Computed values

formula	space group	system	functional	remark	result
tetragonal Cu-Zn-Sn compound Cu5Zn4Sn	P4/mmm	-	r2SCAN	-	atomic volume 13.6 Å³/atom
monoclinic C10H10Br2N2Pd	C2/m	-2% biaxial strain parallel to (100)	r2SCAN+rVV10	doubtful	electron band mass 1.71 mₑ
monoclinic PdTeO3	P21/m	+2% (001) biaxial strain, out-of-plane dimension fixed	HSE12	-	calculated E_gap 2.73 eV
trigonal Ga4Al2As3Sb3	P3m1	+3% biaxial strain parallel to (0001)	N12-SX	-	calculated E_gap 0.27 eV
BaSrMg2Si2	P4mm	-	LDA (VWN)	-	average DOS within approximately ±0.2 eV of the Fermi level 0.106 states/eV per atom
trigonal barium iron tin oxide Ba3FeSn2O9	P-3m1	uniaxial strain ∥ [11-20]: +0.8%	HSE06	-	magnetization M 0.27 μB/atom
rhombohedral In5N4P	R3m	uniaxial strain ∥ [11-20]: +2%	r2SCAN-L	-	average DOS within approximately ±0.2 eV of the Fermi level 0.067 states/eV per atom
orthorhombic Ru-Co-Ni compound Ru2Co2Ni3	Cmmm	-	HSE06	-	magnetization M 1.46 μB/atom